At the HISS level, V_O + 2 H near the m-HfO2(001)/a-SiO2 interface (0.5 Å into the monoclinic HfO2 from interface 2) (remark: one site in one model; shallow levels aren't counted; the passivant doesn't stay bonded at the defect; a nearby site is lower; a lower state of another sort isn't counted; includes a wider rearrangement of the stack) shows a stable charge with the Fermi level at the VBM of monoclinic HfO2 of 4 e and a stable charge with the Fermi level at the CBM of monoclinic HfO2 of 0.00 e.